{"formula": "shorted MIM capacitor with a wurtzite Al₀.₆₇Sc₀.₃₃N(0001) dielectric and Mo(110) electrodes", "case": "8 cation planes thick, ordered alloy with zigzag chains of the rarer cation, bcc Mo strained to fit the film, single domain, with Y in place of all the outermost cations at its top interface, polarized toward the top interface, at the interface that the polarization points away from", "xc": "r2SCAN+rVV10", "remark": "not checked against measurements; an interface reacted", "density of atomic contacts across the interface between film-side N and electrode-side Mo [per nm²]": 19.3, "shortest contact distance between film N and electrode Mo atoms [Å]": 2.06, "⟨d⟩ of N(film)–Mo(electrode) contacts [Å]": 2.32, "density of atomic contacts across the interface between film-side Al and electrode-side Mo [per nm²]": 13.3, "shortest contact distance between film Al and electrode Mo atoms [Å]": 2.67, "⟨d⟩ of Al(film)–Mo(electrode) contacts [Å]": 2.91}